Calculated properties

Calculations on zirconium replacing hafnium in a sheet of PtHfSe₂Te₂ (1-in-6 replacement) with DFT-PBEsol yield an electronic DOS in a window of about ±0.4 eV centered on the Fermi energy of 0.259 states/eV per atom. Calculations on B3N2P in P3m1 with DFT-PBE yield an electronic DOS in a window of about ±0.4 eV centered on the Fermi energy of 0.029 states/eV per atom. With PBE+D3(BJ), we obtain for neutral interstitial silicon in elemental silicon-II (32-atom simulation cell) an electronic DOS in a window of about ±0.4 eV centered on the Fermi energy of 0.345 states/eV per atom. Calculations on tantalum replacing lutetium in Os₂Lu in P6₃/mmc, #194 (25% Ta doping) with DFT-PBE yield an electronic DOS in a window of about ±0.4 eV centered on the Fermi energy of 0.902 states/eV per atom. Calculations on a neutral Rh vacancy in RhTe2 in Pa-3 (24-atom cell) with DFT-PBEsol yield an electronic DOS in a window of about ±0.4 eV centered on the Fermi energy of 0.513 states/eV per atom. With DFT-PBEsol, we obtain for hexagonal palladium monotelluride an electronic DOS in a window of about ±0.4 eV centered on the Fermi energy of 0.513 states/eV per atom. With DFT-r2SCAN, we obtain for Ga₃AlAs₂Bi₂ in Pm, #6 an electronic DOS in a window of about ±0.4 eV centered on the Fermi energy of 0.087 states/eV per atom. Calculations on a neutral iron monovacancy (site 2 of 2) in BiGaFe₆ in P6̄m2, #187 (24-atom simulation cell) with DFT-PBE yield an electronic DOS in a window of about ±0.4 eV centered on the Fermi energy of 0.711 states/eV per atom, a spin polarization near the Fermi level of -24.33 %, a total magnetization of the cell of 40.34 Bohr magnetons and a largest on-site spin moment of 2.537 Bohr magnetons. With DFT-r2SCAN, we obtain for a neutral Ti-on-Ta antisite in TiTaRu2 in P4/mmm (32-atom cell) (remark: doubtful) an electronic DOS in a window of about ±0.4 eV centered on the Fermi energy of 0.603 states/eV per atom. Calculations on gallium replacing silicon in NbSiC₂ in P6₃mc, #186 (1-in-8 replacement) with DFT-PBEsol yield an electronic DOS in a window of about ±0.4 eV centered on the Fermi energy of 0.373 states/eV per atom. Calculations on NiCo₆Fe₂Si₃ in P3̄m1, #164 with DFT (LDA) yield an electronic DOS in a window of about ±0.4 eV centered on the Fermi energy of 0.796 states/eV per atom, a spin polarization near the Fermi level of -42.77 % and a largest on-site spin moment of 2.902 Bohr magnetons. With DFT (LDA), we obtain for Ni₂IrRuPt₄Si₈ in Cm, #8 an electronic DOS in a window of about ±0.4 eV centered on the Fermi energy of 0.269 states/eV per atom. With DFT-PBE, we obtain for hafnium replacing zirconium (14-fold site) in NiZr₆Te₂ in P6̄2m, #189 (16.7% Hf doping) an electronic DOS in a window of about ±0.4 eV centered on the Fermi energy of 0.667 states/eV per atom. Calculations on magnesium replacing silver (next to 2 Ag, 6 Mo and 4 Pt) in Ag₂Pt₂Mo₃W in Pm, #6 (25% Mg doping) with PW91 yield an electronic DOS in a window of about ±0.4 eV centered on the Fermi energy of 0.799 states/eV per atom. With DFT-PBE, we obtain for gallium replacing platinum in Pt₄Ir in I4/m, #87 (4.17% Ga doping) an electronic DOS in a window of about ±0.4 eV centered on the Fermi energy of 1.347 states/eV per atom. Calculations on CrW₂N₃ in P1, #1 with DFT-PBE yield an electronic DOS in a window of about ±0.4 eV centered on the Fermi energy of 0.508 states/eV per atom, a spin polarization near the Fermi level of 30.31 % and a largest on-site spin moment of 1.788 Bohr magnetons. With DFT-PBEsol, we obtain for bromine replacing sulfur (site 2 of 4) in VMo₃S₈ in P6̄m2, #187 (12.5% Br doping) (remark: doubtful) an electronic DOS in a window of about ±0.4 eV centered on the Fermi energy of 0.098 states/eV per atom. With DFT-PBEsol, we obtain for Sb substituting for Si in GeSi2C2Sn in Cm (1 in 10) an electronic DOS in a window of about ±0.4 eV centered on the Fermi energy of 0.254 states/eV per atom. Calculations on tantalum replacing titanium (site 3 of 3) in Ti₃HfSi₃Ge in Pm, #6 (1-in-12 replacement) with DFT-PBE yield an electronic DOS in a window of about ±0.4 eV centered on the Fermi energy of 0.400 states/eV per atom. Calculations on sulfur replacing nitrogen in cubic zirconium(III) nitride (1-in-16 replacement) with DFT-PBEsol yield an electronic DOS in a window of about ±0.4 eV centered on the Fermi energy of 0.320 states/eV per atom. With r²SCAN+SOC, we obtain for NbTaAsP in Imm2, #44 an electronic DOS in a window of about ±0.4 eV centered on the Fermi energy of 0.203 states/eV per atom. With DFT-PBEsol, we obtain for lithium aluminide (LiAl) in I4₁/amd, #141 (biaxially strained by -0.75% in the (001) plane) (remark: doubtful: the k-mesh, or the interpolation on it, may be too coarse) an electronic DOS in a window of about ±0.4 eV centered on the Fermi energy of 0.169 states/eV per atom. Calculations on a neutral carbon monovacancy (site 2 of 3) in TiHf₄C₅ in R3̄m, #166 (40-atom simulation cell) with DFT-r2SCAN yield an electronic DOS in a window of about ±0.4 eV centered on the Fermi energy of 0.158 states/eV per atom. Calculations on a neutral O interstitial in PdAs2 in Pa-3 (24-atom cell) with DFT (LDA) yield an electronic DOS in a window of about ±0.4 eV centered on the Fermi energy of 0.253 states/eV per atom.